| formula | symmetry | case | theory | remark | result |
|---|---|---|---|---|---|
| Si–N scission of a water-solvated silicon nitride cluster (Si(OH)3-NHSiF3) by HF in combination with the H3O⁺ cation | - | explicit solvation by 3 extra waters, 1 molar etchant in preassociated form, associative channel | PBE0-D3(BJ)/SMD//B3LYP-D4 | this method missed its lab check; in ωB97M-V/SMD it lies below a neighboring minimum, so is no barrier from that side | Gibbs energy ΔG of transition state 2 (transfer of hydrogen) relative to the infinitely separated reactants at 25 °C 31.5 kJ mol⁻¹ |
| SiN adsorbed on Al-terminated γ-TiAl(110) | - | - | RPBE//rev-vdW-DF2 | the same calculation in rev-vdW-DF2 missed its lab check | E_f [NH3(g)/SiH4(g)/H2(g) reference] -0.66 eV |
| a-In2O3:H_i | - | - | HSE06 | a learned potential made the glass; not checked against measurements; the RPA puts such levels lower in energy | standard deviation σ of the site-resolved (+1/-1) charge-state transition levels (hydride centers only at charge -1) 0.17 eV |
| the gas-phase dissociative electron attachment e⁻ + SnF(NH2)2 → SnF(NH2)⁻ + NH2 | - | - | CCSD(T)//ωB97X-D3(BJ) | not checked against measurements | 0 K thermochemical threshold energy 0.55 eV |
| gaseous SeH(vinyl)⁺ | - | doublet, cation of: hydrido(vinyl)selenium | ωB97X-D3(BJ) | - | distance from the selenium centre to a ligand hydrogen atom 1.471 Å; distance from the selenium centre to a ligand carbon atom 1.825 Å; θ_C-Se-H 96 ° |
| dissociation of adsorbed SiHI3 into SiHI2* and I* on Si-terminated NbSi2(10-12) | - | - | RPBE//rev-vdW-DF2 | not checked against measurements; an adsorbate has partly split | reaction energy at infinite separation of the adsorbed species -0.88 eV |
| copper | Fm-3m | free-standing 1.24 nm thick (111) film, 6 ML thick | PBEsol on rescaled r2SCAN geometries | this method missed its lab check on elements' work functions | work function Φ 4.93 eV |
| LaRhGe3 | I4mm | r2SCAN lattice parameters and atomic positions | r2SCAN + spin-orbit coupling + Boltzmann transport with a constant mean free path | the same calculation in r2SCAN missed its lab check | ordinary low-field Hall coefficient RH for B ∥ a at 295 K (negative for electrons) 0.872 ×10⁻¹⁰ m³/C; low-field ordinary RH (295 K, H ∥ c) 3.68 ×10⁻¹⁰ m³/C; ordinary Hall coefficient R0 in the weak-field limit at 295 K, averaged over directions (negative for electron-like carriers) 1.81 ×10⁻¹⁰ m³/C |
| Mo | Im-3m | Li migration by the vacancy mechanism, on Mo's site, paired with a vacancy of Mo | PBEsol on r2SCAN geometries | not checked against measurements | migration energy for three-dimensional diffusion 1.24 eV; energy of the highest solute–vacancy exchange transition state above the lowest-energy solute–vacancy pair 0.48 eV; solute–vacancy binding enthalpy at 0 K (positive when the pair is bound) -0.03 eV |
| single gas-phase pair of neutral F and Mo atoms | - | lowest electronic state found, relative to the separated-atom limit | scalar-relativistic LDA | not checked against measurements | interaction energy ΔE_int at 1.1 Å 24.19 eV; interaction energy ΔE_int at 1.2 Å 12.33 eV; interaction energy ΔE_int at 1.3 Å 4.972 eV; interaction energy ΔE_int at 1.4 Å 0.578 eV; interaction energy ΔE_int at 1.5 Å -2.682 eV; interaction energy ΔE_int at 1.6 Å -4.583 eV |
| a-SiO2 (4.1 OH/nm²) | - | band of the Si-I stretch of I bonded to Si (mixed with the skeletal bend at SiH2 bonded to I and O; one mode per cell) at the reacting site after the step O-H* + SiH2I2 → O-SiH2I* + HI, cell area 1.5 nm² | r2SCAN+rVV10 | such values missed their lab check in r2SCAN+rVV10; one small patch, and a learned potential made the glass; the product may have lower forms; less sure, as it couples to atoms that were held | harmonic normal-mode frequency 361 cm^-1; harmonic frequency with H replaced by D 349 cm^-1 |
| gas-phase formation of BH(CH3)2 and AlH2(CH3) from B(CH3)3 and AlH3 via ligand exchange | - | - | ωB97M-V//ωB97X-D3(BJ) | not checked against measurements; no saddle was found, and the real rate may be far lower | log₁₀ of an upper limit to the reaction efficiency per collision at 100 °C in the high-pressure limit -0.1; log₁₀ of an upper limit to the reaction efficiency per collision at 200 °C in the high-pressure limit -0.1 |